Simulation summary

Within DFT (PBEsol), N2Sr2Zn in I4/mmm is found to have a maximum zone-centre phonon frequency ω_max of the modelled cell of 662.7 cm^-1. Within DFT (LDA), the (010) surface of O7Sc2SiTi in Cm (12.9 Å thick) is found to have a nearest-neighbor distance averaged over all atoms of 1.761 angstrom, a slab thickness between the outermost nuclei of 11.88 angstrom and a shortest interatomic contact of 1.611 angstrom. ClIK2Na2O in I4mm was studied in DFT (PBEsol) (remark: doubtful: it relaxed to a cell whose proportions differ from the given one's by over 8%), where its ΔH_mix relative to K2Na2OI2 (I4/mmm) and K2Na2OCl2 (I4/mmm) equals 12.38 meV per atom. The (110) surface of As2FeKMn in Cmme (9.7 Å thick) was studied in DFT (LDA), where its D(E) averaged from about 0.2 eV below to about 0.2 eV above EF equals 0.743 states/eV per atom, its spin polarization near the Fermi level equals -43.13 % and its maximum local spin moment equals 2.796 Bohr magnetons. Within PET-OMat-S (machine-learned potential), CuInSSe in Cc (remark: without LO-TO splitting) is found to have a highest phonon wavenumber at q = 0 (without LO–TO splitting) of 285 cm^-1. Within DFT (PBE), cubic perovskite CsF3Hg is found to have a bulk elastic modulus of 49 GPa. C2SiTa in P-4m2 was studied in DFT (PBE), where its volume per atom equals 12.5 Å³ per atom. A neutral N vacancy (site 5 of 8) in Ge3Si3N8 in Pm (28-atom cell) was studied in hybrid DFT (HSE06), where its calculated widest band gap in the vicinity of the Fermi level equals 2.188 eV and its calculated electronic gap between occupied and empty levels equals 0.000 eV. Li4SSe in R-3m was studied in PBE+D4, where its bulk elastic modulus equals 38 GPa. MgY2NiAg in Cmmm was studied in DFT (PBEsol), where its unit cell dimension a equals 10.68 angstrom, its b lattice parameter equals 11.15 angstrom, its cell length c equals 3.611 angstrom, its mass per unit volume equals 5.692 g/cm^3, its nearest-neighbor distance averaged over all atoms equals 2.785 angstrom and its average distance from Ag to its 9 nearest neighbors equals 3.023 angstrom. Within DFT (r2SCAN), a neutral Zr vacancy in ZrNbN2 in P-6m2 (36-atom cell) is found to have a D(E) averaged from about 0.4 eV below to about 0.4 eV above EF of 0.291 states/eV per atom. 4H-zinc sulfide was studied in PW91, where its calculated widest band gap in the vicinity of the Fermi level equals 2.006 eV and its calculated electronic gap between occupied and empty levels equals 2.006 eV. Experiment gives it a band gap of 3.85 eV (4H). Neutral interstitial Ta (Ta_i) in CTaTi in Imma (simulation box of 24 atoms) was studied in DFT (PBEsol), where its largest displacement of a host atom equals 0.729 angstrom. The (11-20) surface of In3AsSb2 in P3m1 (9.0 Å film) was studied in DFT (PBE), where its calculated VBM–CBM gap equals 0.88 eV. The (110) surface of B2 NiAl in Pm-3m (22.3 Å film) was studied in DFT (PBEsol), where its nearest-neighbor distance averaged over all atoms equals 2.460 angstrom, its slab thickness between the outermost nuclei equals 20.41 angstrom and its shortest interatomic contact equals 2.389 angstrom. Within HSEsol, cubic BaCl2 in Fm-3m is found to have a calculated VBM–CBM gap of 6.64 eV.